When the gas-phase dissociative electron attachment e⁻ + SnHMe3 → SnHMe2 + CH3⁻ is calculated with B2GP-PLYP-D3(BJ)//ωB97X-D3(BJ) (remark: not checked against measurements), the reaction threshold energy from thermochemistry at 0 K is 2.95 eV. When the gas-phase dissociative electron attachment e⁻ + Zn(OH)(Me-amd) → Zn(Me-amd) + OH⁻ (Me-amd: N,N'-dimethylacetamidinato) is calculated with r2SCAN-D4//ωB97X-D3(BJ) (remark: not checked against measurements), the reaction threshold energy from thermochemistry at 0 K is 2.50 eV. We ran B2GP-PLYP-D3(BJ)//ωB97X-D3(BJ) on the gas-phase dissociative electron attachment e⁻ + SiH2Et → SiH2⁻ + C2H5 (remark: not checked against measurements) and found that its reaction threshold energy from thermochemistry at 0 K is 1.59 eV. We ran ωB97M-V//ωB97X-D3(BJ) on the gas-phase ion-pair formation e⁻ + IrCp(PMe3) → IrCp⁻ + PMe3⁺ + e⁻ (remark: not checked against measurements) and found that its reaction threshold energy from thermochemistry at 0 K is 9.57 eV. When the electron-induced dipolar dissociation of gaseous SeCl(SH) into Cl⁻ and Se(SH)⁺ is calculated with B2GP-PLYP-D3(BJ)//ωB97X-D3(BJ) (remark: not checked against measurements; a ground state's spin is unsure), the reaction threshold energy from thermochemistry at 0 K is 7.84 eV. When the gas-phase reaction e + (NbCl5)2 → NbCl5⁺ + NbCl5 + 2e (dissociative ionisation) is calculated with ωB97M-V//ωB97X-D3(BJ) (remark: not checked against measurements), the reaction threshold energy from thermochemistry at 0 K is 10.80 eV. When the gas-phase dissociative ionization e⁻ + SiMe(OH)2 → Si(OH)2⁺ + CH3 + 2 e⁻ is calculated with r2SCAN-D4//ωB97X-D3(BJ) (remark: not checked against measurements), the reaction threshold energy from thermochemistry at 0 K is 10.62 eV. We ran B2GP-PLYP-D3(BJ)//ωB97X-D3(BJ) on the gas-phase dissociative ionization e⁻ + TiCp(OMe)3 → Ti(OMe)3 + Cp⁺ + 2 e⁻ (remark: not checked against measurements) and found that its reaction threshold energy from thermochemistry at 0 K is 11.38 eV. When the gas-phase dissociative electron attachment e⁻ + SiH3(dmae) → SiH2(dmae)⁻ + H (dmae: 2-dimethylaminoethoxo) is calculated with CCSD(T)//ωB97X-D3(BJ) (remark: not checked against measurements), the reaction threshold energy from thermochemistry at 0 K is 2.67 eV. When the electron-induced dipolar dissociation of gaseous SiClBrI2 into Cl⁻ and SiBrI2⁺ is calculated with ωB97M-V//ωB97X-D3(BJ) (remark: not checked against measurements), the reaction threshold energy from thermochemistry at 0 K is 8.15 eV. When the gas-phase dissociative electron attachment e⁻ + SiOFBr → SiFBr + O⁻ is calculated with PBE0-D3(BJ)//ωB97X-D3(BJ) (remark: not checked against measurements), the reaction threshold energy from thermochemistry at 0 K is 3.90 eV. When the gas-phase dissociative ionization e⁻ + Si(SiH3)F2 → SiF2 + SiH3⁺ + 2 e⁻ is calculated with CCSD(T)//ωB97X-D3(BJ) (remark: not checked against measurements), the reaction threshold energy from thermochemistry at 0 K is 9.24 eV. When the gas-phase dissociative ionization e⁻ + SiHBrI2 → SiHI2 + Br⁺ + 2 e⁻ is calculated with B2GP-PLYP-D3(BJ)//ωB97X-D3(BJ) (remark: not checked against measurements), the reaction threshold energy from thermochemistry at 0 K is 15.37 eV. We ran CCSD(T)//ωB97X-D3(BJ) on the WF2Cl2 + F⁻ channel of DEA to gaseous WF3Cl2 (remark: not checked against measurements) and found that its reaction threshold energy from thermochemistry at 0 K is 1.45 eV. We ran PBE0-D3(BJ)//ωB97X-D3(BJ) on the reaction Mo(CO)5(PH3)(g) + e⁻ → Mo(CO)5⁻(g) + PH3(g) (remark: not checked against measurements) and found that its reaction threshold energy from thermochemistry at 0 K is -0.52 eV. We ran ωB97M-V//ωB97X-D3(BJ) on the gas-phase ion-pair formation e⁻ + MeNO2 → CH2NO2⁺ (rearranged) + H⁻ + e⁻ (parent molecule: nitromethane) (remark: not checked against measurements) and found that its reaction threshold energy from thermochemistry at 0 K is 12.70 eV. When the gas-phase dissociative electron attachment e⁻ + PhSH → C6H5S⁻ (SMILES [S]c1ccccc1) + H (parent molecule: benzenethiol) is calculated with ωB97M-V//ωB97X-D3(BJ) (remark: not checked against measurements), the reaction threshold energy from thermochemistry at 0 K is 1.09 eV. We ran PBE0-D3(BJ)//ωB97X-D3(BJ) on the gas-phase ion-pair formation e⁻ + MnF4 → MnF3⁺ + F⁻ + e⁻ (remark: not checked against measurements) and found that its reaction threshold energy from thermochemistry at 0 K is 10.78 eV. We ran CCSD(T)//ωB97X-D3(BJ) on the gas-phase ion-pair formation e⁻ + C3H6 → CH3CCH2⁺ + H⁻ + e⁻ (parent molecule: propene) (remark: not checked against measurements) and found that its reaction threshold energy from thermochemistry at 0 K is 11.41 eV. We ran ωB97M-V//ωB97X-D3(BJ) on the gas-phase dissociative ionization e⁻ + Sb(OEt) → Sb⁺ + OEt + 2 e⁻ (remark: not checked against measurements; an atom's spin-orbit lowering may be too small; a structure keeps a stray imaginary mode) and found that its reaction threshold energy from thermochemistry at 0 K is 11.03 eV. When the electron-induced dipolar dissociation of gaseous SbH2(SH) into H⁻ and SbH(SH)⁺ is calculated with CCSD(T)//ωB97X-D3(BJ) (remark: not checked against measurements), the reaction threshold energy from thermochemistry at 0 K is 9.68 eV. When Cl atom loss on electron ionization of gaseous ZrCl3(NSi2H6) leaving a rearranged ZrCl2(NSi2H6)⁺ cation and 2 free electrons is calculated with B2GP-PLYP-D3(BJ)//ωB97X-D3(BJ) (remark: not checked against measurements), the reaction threshold energy from thermochemistry at 0 K is 11.39 eV. When the reaction TiF2(NH2)(g) + e⁻ → TiF2⁻(g) + NH2(g) is calculated with PBE0-D3(BJ)//ωB97X-D3(BJ) (remark: not checked against measurements), the reaction threshold energy from thermochemistry at 0 K is 3.18 eV. We ran PBE0-D3(BJ)//ωB97X-D3(BJ) on the reaction NiO(OH)(g) + e⁻ → NiO(g) + OH⁻(g) (remark: not checked against measurements) and found that its reaction threshold energy from thermochemistry at 0 K is 1.92 eV. We ran PBE0-D3(BJ)//ωB97X-D3(BJ) on dissociative ionization of gaseous GeH2(NH2)2 by electron impact to give GeH2(NH2) + NH2⁺ + 2 e⁻ (remark: not checked against measurements) and found that its reaction threshold energy from thermochemistry at 0 K is 14.55 eV. When the gas-phase dissociative ionization e⁻ + GaMe(OMe) → GaMe⁺ + OCH3 + 2 e⁻ is calculated with B2GP-PLYP-D3(BJ)//ωB97X-D3(BJ) (remark: not checked against measurements), the reaction threshold energy from thermochemistry at 0 K is 10.14 eV. When the gas-phase dissociative ionization e⁻ + SiF3(Me-amd) → SiF3 + Me-amd⁺ (rearranged) + 2 e⁻ (Me-amd: N,N'-dimethylacetamidinato) is calculated with ωB97M-V//ωB97X-D3(BJ) (remark: not checked against measurements), the reaction threshold energy from thermochemistry at 0 K is 12.97 eV. We ran r2SCAN-D4//ωB97X-D3(BJ) on the reaction YO(OH)(g) + e⁻ → YO⁻(g) + OH(g) (remark: not checked against measurements) and found that its reaction threshold energy from thermochemistry at 0 K is 3.46 eV. We ran ωB97M-V//ωB97X-D3(BJ) on the gas-phase dissociative electron attachment e⁻ + (COF)2 → FCO⁻ (much stretched) + FCO (parent molecule: oxalyl fluoride) (remark: not checked against measurements) and found that its reaction threshold energy from thermochemistry at 0 K is 1.31 eV. When the gas-phase dissociative ionization e⁻ + Si(nPr)Cl → SiCl + nPr⁺ (rearranged) + 2 e⁻ is calculated with CCSD(T)//ωB97X-D3(BJ) (remark: not checked against measurements), the reaction threshold energy from thermochemistry at 0 K is 10.26 eV. When HfO⁻ formation by electron attachment to gas-phase HfOI with loss of a neutral iodine atom is calculated with CCSD(T)//ωB97X-D3(BJ) (remark: not checked against measurements; includes a large, rough spin-orbit shift), the reaction threshold energy from thermochemistry at 0 K is 2.03 eV. When the reaction Ni(CO)2(N2)(g) + e⁻ → Ni(CO)(N2)⁺(g) + CO(g) + 2e⁻ is calculated with PBE0-D3(BJ)//ωB97X-D3(BJ) (remark: not checked against measurements; the double hybrid and the other functionals disagree), the reaction threshold energy from thermochemistry at 0 K is 8.68 eV.